gas-phase reaction SiCl(CH3)3 + Si(OCH3)(OSiH3)3 → Si(CH3)3(OSi(OSiH3)3) + CH3Cl, second reactant: a molecular model of a methoxy group; surface modeled: silica / ωB97X-D3(BJ) / entropy change at 298 K and 1 bar from the separated reactants to the singlet activated complex of step 2 of 2 -215.2 J/(mol K) / vibrational zero-point term in H(TS) − H(separated reactants) for elementary step 2 of 2 along the singlet route 0.3 kJ/mol
CH2CHCH2-covered Si-terminated MnP-type RhSi(011) (cell setting b < a < c), surface cell area 1.58 nm² / rev-vdW-DF2 / Φ(θ = 6.3 nm⁻²) 4.36 eV / adsorbate Bader charge, averaged over the adlayer, at 6.3 adsorbates/nm² -0.53 e / Φ(θ = 7.6 nm⁻²) 4.27 eV / adsorbate Bader charge, averaged over the adlayer, at 7.6 adsorbates/nm² -0.47 e
bare C54-phase TiSi2(001), full inhibitor layer of trimethoxy(propyl)silane (bound by Si(nPr)(OMe)3 → SiC5H13O2* + CH3O*), inhibitor coverage 1.3 nm⁻² (molecules), 1.57 nm² cell / optB88-vdW//r2SCAN+rVV10 (remark: r2SCAN+rVV10 missed its lab check on layers' densities and losses; sensitive to the site; the slab has a lower form) / average energy change of the reaction per molecule -2.80 eV / reaction energy of putting back the most weakly held molecule -2.87 eV
bare Al(100) following fluorine adsorption, 3.1 × 10¹⁴ cm⁻² F added, 1.27 nm² surface cell / r2SCAN+rVV10 (remark: a rebuilt layer, which a real surface needn't reach) / mean Bader charge before modification of surface Al bonded to 1 F of the added atoms 0.00 e / mean QTAIM (Bader) atomic charge of surface Al in the modified surface, 1 added F attached 0.36 e / average backbond length to Al before the modification for surface Al bound to 1 of the added F (intact backbonds only) 2.842 Å / ⟨d(Al–Al)⟩ of the intact back bonds after modification for surface Al bonded to 1 of the added F atoms 2.843 Å
Al2Y [Fd-3m], stoichiometric crystal / r2SCAN + transition-state theory with r2SCAN vibrations (remark: this method missed its lab check on diffusion in compounds; a lower path may exist) / Arrhenius activation energy of the mass-transport diffusion coefficient of complete formula units (not a tracer coefficient) at 300 °C 2.67 eV / base-10 logarithm of the diffusion coefficient for net transport of the compound as whole formula units, non-tracer, in cm²/s, at 100 °C -36.8 / base-10 logarithm of the diffusion coefficient for net transport of the compound as whole formula units, non-tracer, in cm²/s, at 300 °C -24.1 / base-10 logarithm of the diffusion coefficient for net transport of the compound as whole formula units, non-tracer, in cm²/s, at 400 °C -20.6 / Arrhenius prefactor of the formula-unit diffusivity for net mass transport, non-tracer 0.2 cm²/s / activation volume ΔV* of the net-transport diffusion coefficient of complete formula units (not a tracer coefficient) 0.77 atomic volumes
substitutional Hf at a site 5.2 Å below the Rh(110) surface / RPBE on rescaled rev-vdW-DF2 geometries (remark: the same calculation in rev-vdW-DF2 missed its lab check on pure metals) / ΔE_sub (Hf from Hf(s), Rh to Rh(s)) -2.45 eV
GaN(0001), with NH2 on three in four of the top Ga atoms and NH3 on the rest, after replacing 2.9 NH2 per nm² by F, reaction NH2(surface) + 1/2 F2(g) → F(surface) + 1/2 N2(g) + H2(g), 1.05 nm² cell / rev-vdW-DF2//r2SCAN+rVV10 (remark: not checked against measurements; the polar slab has an unscreened field) / mean reaction energy between zero coverage and this coverage -2.97 eV
zirconium-doped HfO2 in the polar Pca2_1 phase, Zr on 75% of cation sites, stress-free, one SQS (Zr24Hf8O64), homogeneous switching, polar layers become spacers and spacers become polar / r2SCAN+rVV10 (remark: this method missed its lab check; another path to the same state is lower; real films switch at far lower fields) / E_c,int from the path's maximum slope, forward direction 17.2 MV/cm / intrinsic coercive field from the maximum slope of the switching path, backward 17.0 MV/cm
PSG with a cation fraction P/(P + Si) of 1/9 (model Si32P4O74), one NH3 molecule, static structure, most stable location in one simulation box, center-to-nearest-atom distance in undisturbed glass: 2.26 Å, shortest contact: N···Si 2.00 Å / r2SCAN+rVV10 (remark: the glass is a bond-switching model) / 7th highest harmonic frequency of the guest (host atoms fixed) 780 cm⁻¹ / 8th highest harmonic frequency of the guest (host atoms fixed) 750 cm⁻¹ / 9th highest harmonic frequency of the guest (host atoms fixed) 400 cm⁻¹ / 10th highest harmonic frequency of the guest (host atoms fixed) 270 cm⁻¹ / 11th highest harmonic frequency of the guest (host atoms fixed) 200 cm⁻¹ / 12th highest harmonic frequency of the guest (host atoms fixed) 170 cm⁻¹
otherwise hydrogen-terminated Si(001) 2x1 surface, reaction H2O(g) → OH* + H* (dissociative adsorption) at the two atoms of one dimer (bare Si and bare Si), 2.36 nm² surface cell / transition-state theory on rev-vdW-DF2//r2SCAN+rVV10 (remark: r2SCAN+rVV10 missed its lab check on barriers) / log10 of the rate in s⁻¹ per unoccupied site for gas-phase reactant at 1 Torr crossing the barrier at 800 °C 4.6 / log10 of the rate in s⁻¹ per unoccupied site for gas-phase reactant at 1 Torr crossing the barrier at 1000 °C 4.3 / lg(k/s⁻¹), adsorbed state → TS, at 400 °C 11.8 / lg(k/s⁻¹), adsorbed state → TS, at 600 °C 12.0 / lg(k/s⁻¹), adsorbed state → TS, at 800 °C 12.1 / lg(k/s⁻¹), adsorbed state → TS, at 1000 °C 12.1
InF3(01-12) surface, reaction In* + 3 F* + SiCl4(g) → In vacancy + InF2Cl(g) + SiFCl3(g) at a top In atom (originally bonded to 6 F), 1.17 nm² surface cell / ωB97M-V//r2SCAN+rVV10 (remark: r2SCAN+rVV10 missed its lab check on which materials etch) / overall reaction energy per atom removed 3.70 eV
a shorted capacitor of polar (Pca21) Hf0.5Zr0.5O2 (111) between Ru(0001) electrodes, 6 cation planes thick, ordered alloy, hcp Ru strained to fit the film, abrupt single-domain model, polarization counted from cubic fluorite, with 1/2 F added for each outermost cation at its top interface / r2SCAN+rVV10 (remark: not checked against measurements) / difference in average electron barrier height of the two interfaces (polarization up minus down) 0.11 eV / [E(P↑) − E(P↓)]/A -0.40 J/m2 / top-electrode voltage needed to cancel the built-in energy bias between the two polarities, to first order 0.54 V
*AlFI2 → *AlFI + *I on the Al/Co-terminated CoAl(110) facet / harmonic transition-state theory on RPBE//rev-vdW-DF2 / log10 of the reactive sticking probability at 300 °C 0.0
amorphous InGaZnO4 generated with a cooling rate of 270 K/ps, O atom (bonded to 3 In and 1 Zn; 3.43 Å from the defect) at an O vacancy (charge +2; the missing O was bonded to 1 In and 3 Zn; nearest metals Zn at 1.9 Å, Zn at 2.1 Å, In at 2.6 Å, Zn at 2.9 Å and Ga at 3.3 Å) / r2SCAN meta-GGA (remark: not checked against measurements; a learned potential made the glass; includes a lasting rearrangement of the glass; without the cell's charged background, about 0.2 eV higher per unit of positive charge; with the core hole its sign may differ) / O 1s BE shift (initial state only) vs. mean O BE of the defect-free film 0.24 eV / initial-state contribution to the O 1s binding energy shift, referenced to the same atom with no defect present 0.17 eV
an isolated pair of neutral Ni and Re atoms, lowest electronic state found, head-on collision, by centre-of-mass energy / scalar-relativistic ωB97M-V (remark: not checked against measurements; lacks spin-orbit coupling, which matters here) / minimum approach distance at an energy of 1 eV 1.826 Å / minimum approach distance at an energy of 3 eV 1.708 Å / minimum approach distance at an energy of 10 eV 1.517 Å / minimum approach distance at an energy of 30 eV 1.304 Å / minimum approach distance at an energy of 100 eV 1.065 Å
amorphous InGaO_x (In/Ga = 3/1), In atom (neighbours O at 2.08, 2.12, 2.23, 2.26, 2.27 and 2.31 Å; nearest metal In at 3.21 Å; 5.44 Å from the defect) at an O vacancy (charge +1; the missing O was bonded to 3 In and 1 Ga; nearest metals In at 2.1 Å, In at 2.1 Å, Ga at 2.4 Å, In at 2.6 Å and In at 3.6 Å) / LAK on r2SCAN geometries (remark: not checked against measurements; a learned potential made the glass; it may ionize in a larger cell; the isotropic part lacks core polarization; this form is never the stable one in HSE06) / a_iso(¹¹⁵In) 68.8 MHz / weakest principal hyperfine coupling to the indium-115 nucleus 67.3 MHz / middle eigenvalue of the In-115 hyperfine matrix (ordered by magnitude) 67.5 MHz / largest-magnitude principal value of the ¹¹⁵In hyperfine tensor 71.6 MHz